With HSE, we obtain for O-deficient site (V_O) with 2 F added, close to the a-HfO2/a-InGa3Zn2O8 interface (1.0 Å into the amorphous HfO2 from interface 1) (remark: one site in one model; shallow levels aren't counted) a stable defect charge at EF − EV = 0, with EV that of a-InGa3Zn2O8 of 2 e and a stable defect charge for the Fermi level at the bottom of the conduction band of amorphous InGa3Zn2O8 of 0.00 e. Calculations on an O vacancy near the interface of amorphous Al2O3 on amorphous InGa3Zn2O8 (2.6 Å into the amorphous InGa3Zn2O8 from interface 1) with HISS (remark: one site in one model; shallow levels aren't counted; includes a wider rearrangement of the stack; a lower structure may be missing) yield a stable defect charge at EF − EV = 0, with EV that of a-InGa3Zn2O8 of 2 e and a stable defect charge for the Fermi level at the bottom of the conduction band of amorphous InGa3Zn2O8 of 0.00 e.